Computed values

When a perovskite cell of 4 SrTiO3 units with co-substitution of 1 Ti by Y and 1 O by F (most favorable arrangement found, cell and ions relaxed, space group P1, referred to pseudo-cubic axes a ≤ b ≤ c) is calculated with PBEsol (remark: the same calculation in r2SCAN+rVV10 missed its lab check; the cell is polar, so this may be a frozen ferroelectric's response; omits the quantum motion that keeps real SrTiO3 non-polar), the soft-mode frequency along a is 64 cm-1, the soft-mode frequency along b is 157 cm-1, the soft-mode frequency along c is 280 cm-1, the soft-mode share of the ionic permittivity along a is 0.20, the soft-mode share of the ionic permittivity along b is 0.15 and the soft-mode share of the ionic permittivity along c is 0.32.
We ran PBEsol on perovskite-phase SrTiO3 with Hf occupying 1 of the Ti sites in 4 formula units (film orientation: (001), biaxial strain: -3%, SG: P4, axes: pseudocubic, a ≤ b) (remark: the same calculation in r2SCAN+rVV10 missed its lab check; for one orientation of the dopants; the cell is polar, so this may be a frozen ferroelectric's response; r2SCAN+rVV10 missed a lab check of how strain shifts anatase's soft mode; omits the quantum motion that keeps real SrTiO3 non-polar) and found that its soft-mode frequency along a is 131 cm-1, its soft-mode frequency along b is 131 cm-1, its soft-mode frequency along c is 128 cm-1, its soft-mode share of the ionic permittivity along a is 0.24, its soft-mode share of the ionic permittivity along b is 0.24 and its soft-mode share of the ionic permittivity along c is 0.11.
When the anatase polymorph of TiO2 doped substitutionally with 1 Sc (for Ti) and interstitially with 1 Li per 8 formula units (most stable configuration found, fully relaxed cell, P1 symmetry, ideal anatase axes with a ≤ b) is calculated with PBEsol (remark: the same calculation in r2SCAN+rVV10 missed its lab check; functionals give different space groups; the cell is polar, so this may be a frozen ferroelectric's response), the soft-mode frequency along a is 125 cm-1, the soft-mode frequency along b is 61 cm-1, the soft-mode frequency along c is 311 cm-1, the soft-mode share of the ionic permittivity along a is 0.25, the soft-mode share of the ionic permittivity along b is 0.21 and the soft-mode share of the ionic permittivity along c is 0.31.
When RP-phase Sr3Ti2O7 with 2 Sn_Ti per 2 f.u. (lowest arrangement found, stress-free, space group P21/m, the ideal Ruddlesden-Popper cell's axes a ≤ b) is calculated with LDA (remark: the same calculation in r2SCAN+rVV10 missed its lab check), the soft-mode frequency along a is 117 cm-1, the soft-mode frequency along b is 117 cm-1, the soft-mode frequency along c is 146 cm-1, the soft-mode share of the ionic permittivity along a is 0.34, the soft-mode share of the ionic permittivity along b is 0.34 and the soft-mode share of the ionic permittivity along c is 0.10.
We ran r²SCAN+rVV10 on aluminum-doped TiO2 anatase (2 Al in place of titanium and 1 vacant oxygen site in 8 formula units) (single SQS, zero stress, space group P-1, ideal anatase axes with a ≤ b) (remark: this method missed its lab check; the anatase cell is partly reconstructed) and found that its soft-mode frequency along a is 368 cm-1, its soft-mode frequency along b is 87 cm-1, its soft-mode frequency along c is 87 cm-1, its soft-mode share of the ionic permittivity along a is 0.15, its soft-mode share of the ionic permittivity along b is 0.15 and its soft-mode share of the ionic permittivity along c is 0.12.
We ran PBEsol on a perovskite cell of 8 CaTiO3 units with co-substitution of 1 Ti by Mg and 2 Ca by La (most favorable arrangement found, cell and ions relaxed, space group P1, referred to pseudo-cubic axes a ≤ b ≤ c) (remark: the same calculation in r2SCAN+rVV10 missed its lab check; the perovskite cell's tilts and polarity may come from its cation order; functionals disagree on how polar it is; the cell is polar, so this may be a frozen ferroelectric's response) and found that its soft-mode frequency along a is 79 cm-1, its soft-mode frequency along b is 132 cm-1, its soft-mode frequency along c is 87 cm-1, its soft-mode share of the ionic permittivity along a is 0.50, its soft-mode share of the ionic permittivity along b is 0.25 and its soft-mode share of the ionic permittivity along c is 0.11.
When a coherent, periodic (111) multilayer of perovskite-phase SrTiO3 and SrHfO3 (layers 1 and 1 cation planes thick, unstressed P21/c cell, pseudo-cubic axes ordered a ≤ b ≤ c) is calculated with LDA (remark: the same calculation in r2SCAN+rVV10 missed its lab check; omits the quantum motion that keeps real SrTiO3 non-polar), the soft-mode frequency along a is 140 cm-1, the soft-mode frequency along b is 125 cm-1, the soft-mode frequency along c is 125 cm-1, the soft-mode share of the ionic permittivity along a is 0.24, the soft-mode share of the ionic permittivity along b is 0.10 and the soft-mode share of the ionic permittivity along c is 0.10.
We ran r²SCAN+rVV10 on a superlattice of alternating (110) layers of rock-salt MgO and BeO (P21 structure at zero stress, 4 + 2 cation planes per period, a ≤ b (pseudocubic)) (remark: this method missed its lab check) and found that its soft-mode frequency along a is 203 cm-1, its soft-mode frequency along b is 341 cm-1, its soft-mode frequency along c is 250 cm-1, its soft-mode share of the ionic permittivity along a is 0.20, its soft-mode share of the ionic permittivity along b is 0.20 and its soft-mode share of the ionic permittivity along c is 0.11.
When rutile TiO2 with 1 Gd for Ti and 1 interstitial H in 8 formula units (lowest arrangement found, stress-free, space group P1, the ideal rutile cell's axes a ≤ b) is calculated with PBEsol (remark: the same calculation in r2SCAN+rVV10 missed its lab check; the cell is polar, so this may be a frozen ferroelectric's response; undoped rutile TiO2 comes out much too soft), the soft-mode frequency along a is 185 cm-1, the soft-mode frequency along b is 185 cm-1, the soft-mode frequency along c is 108 cm-1, the soft-mode share of the ionic permittivity along a is 0.23, the soft-mode share of the ionic permittivity along b is 0.22 and the soft-mode share of the ionic permittivity along c is 0.33.
We ran LDA on a rutile TiO2 supercell (8 formula units) with 1 Ge substituting for Ti (film orientation (110), coherent with SnO2 substrate, space group P1, ideal rutile basis with a ≤ b) (remark: the same calculation in r2SCAN+rVV10 missed its lab check; for one orientation of the dopants; the cell is polar, so this may be a frozen ferroelectric's response; r2SCAN+rVV10 missed a lab check of how strain shifts anatase's soft mode; undoped rutile TiO2 comes out much too soft) and found that its soft-mode frequency along a is 122 cm-1, its soft-mode frequency along b is 134 cm-1, its soft-mode frequency along c is 58 cm-1, its soft-mode share of the ionic permittivity along a is 0.12, its soft-mode share of the ionic permittivity along b is 0.14 and its soft-mode share of the ionic permittivity along c is 0.75.
We ran r²SCAN+rVV10 on perovskite-phase SrHfO3 with Hf and O vacancies (1 and 2, respectively, per 8 formula units) (most favorable arrangement found, cell and ions relaxed, space group P1, referred to pseudo-cubic axes a ≤ b ≤ c) (remark: this method missed its lab check) and found that its soft-mode frequency along a is 279 cm-1, its soft-mode frequency along b is 214 cm-1, its soft-mode frequency along c is 212 cm-1, its soft-mode share of the ionic permittivity along a is 0.06, its soft-mode share of the ionic permittivity along b is 0.09 and its soft-mode share of the ionic permittivity along c is 0.11.
We ran PBEsol on a TiO2/SiO2 superlattice (rutile phase, (101) stacking) (1/1 cation-layer stacking, stress-free, P21 symmetry, ideal rutile axes) (remark: the same calculation in r2SCAN+rVV10 missed its lab check; the cell is polar, so this may be a frozen ferroelectric's response; undoped rutile TiO2 comes out much too soft) and found that its soft-mode frequency along a is 125 cm-1, its soft-mode frequency along b is 117 cm-1, its soft-mode frequency along c is 204 cm-1, its soft-mode share of the ionic permittivity along a is 0.74, its soft-mode share of the ionic permittivity along b is 0.56 and its soft-mode share of the ionic permittivity along c is 0.38.
We ran r²SCAN+rVV10 on rock-salt MgO ((001) film at +1% biaxial strain, space group I4/mmm, pseudocubic axes a ≤ b) (remark: this method missed its lab check; r2SCAN+rVV10 missed a lab check of how strain shifts anatase's soft mode) and found that its soft-mode frequency along a is 381 cm-1, its soft-mode frequency along b is 381 cm-1, its soft-mode frequency along c is 436 cm-1, its soft-mode share of the ionic permittivity along a is 1, its soft-mode share of the ionic permittivity along b is 1 and its soft-mode share of the ionic permittivity along c is 1.
We ran LDA on anatase TiO2 co-doped with 1 Bi and 1 Ta on Ti sites per 8 formula units (most stable configuration found, fully relaxed cell, P1 symmetry, ideal anatase axes with a ≤ b) (remark: the same calculation in r2SCAN+rVV10 missed its lab check; the cell is polar, so this may be a frozen ferroelectric's response) and found that its soft-mode frequency along a is 230 cm-1, its soft-mode frequency along b is 34 cm-1, its soft-mode frequency along c is 331 cm-1, its soft-mode share of the ionic permittivity along a is 0.31, its soft-mode share of the ionic permittivity along b is 0.21 and its soft-mode share of the ionic permittivity along c is 0.14.
We ran LDA on the 8-formula-unit perovskite SrHfO3 cell containing 1 Al and 1 Nb in place of Hf atoms (minimum-energy configuration among those sampled, fully optimized, P-1 symmetry, a ≤ b ≤ c in pseudocubic notation) (remark: the same calculation in r2SCAN+rVV10 missed its lab check) and found that its soft-mode frequency along a is 63 cm-1, its soft-mode frequency along b is 63 cm-1, its soft-mode frequency along c is 63 cm-1, its soft-mode share of the ionic permittivity along a is 0.14, its soft-mode share of the ionic permittivity along b is 0.32 and its soft-mode share of the ionic permittivity along c is 0.16.
When Al/V co-substituted rutile TiO2 (1 Al and 1 V per 16 f.u., each replacing one Ti) (lowest-energy configuration in the search, zero-stress geometry, symmetry Cm, a ≤ b along the parent rutile axes) is calculated with LDA (remark: the same calculation in r2SCAN+rVV10 missed its lab check; the cell is polar, so this may be a frozen ferroelectric's response; undoped rutile TiO2 comes out much too soft), the soft-mode frequency along a is 91 cm-1, the soft-mode frequency along b is 91 cm-1, the soft-mode frequency along c is 71 cm-1, the soft-mode share of the ionic permittivity along a is 0.21, the soft-mode share of the ionic permittivity along b is 0.21 and the soft-mode share of the ionic permittivity along c is 0.11.